r2SCAN meta-GGA gives Sr<sub>2</sub>La<sub>3</sub>Si<sub>7</sub> (P-62m) (remark: metallic, and in good metals electrons carry most of the heat) a K/G of 2.05, a longitudinal wave velocity of 4.92 km/s, a shear wave velocity of 2.67 km/s, a mean sound speed of 2.98 km/s, a Debye temperature (Θ<sub>D</sub>) of 304 K and a κ<sub>L</sub>,min of 0.67 W/mK.